[r²SCAN] CaPd₂Ga₂ in P4/nmm, No. 129: real dielectric function ε1(633 nm) = -16, imaginary part of the dielectric constant at a wavelength of 633 nm = 12
[r²SCAN] ordered Hf₀.₅Zr₀.₅As₀.₅P₀.₅ in P6₃mc, No. 186: real dielectric function ε1(633 nm) = 3.4, imaginary part of the dielectric constant at a wavelength of 633 nm = 17
[r²SCAN] ScRuCuZn in Pmmm, No. 47: real dielectric function ε1(633 nm) = -1.4, imaginary part of the dielectric constant at a wavelength of 633 nm = 30
[r²SCAN+rVV10] Ba₂AgSb₃ in Fmmm, No. 69: real dielectric function ε1(633 nm) = 6.4, imaginary part of the dielectric constant at a wavelength of 633 nm = 13
[r²SCAN] MnFePd6 in P4/mmm: real dielectric function ε1(633 nm) = -7.1, imaginary part of the dielectric constant at a wavelength of 633 nm = 20
[r²SCAN] Mg₈PdAu₂ in Immm, No. 71: real dielectric function ε1(633 nm) = -6.7, imaginary part of the dielectric constant at a wavelength of 633 nm = 14
[r²SCAN] Y₂PdPt₂ in P4/mbm, No. 127: real dielectric function ε1(633 nm) = 1.6, imaginary part of the dielectric constant at a wavelength of 633 nm = 16
[r²SCAN] Rb2Au2Pb in C2/c: real dielectric function ε1(633 nm) = 0.54, imaginary part of the dielectric constant at a wavelength of 633 nm = 13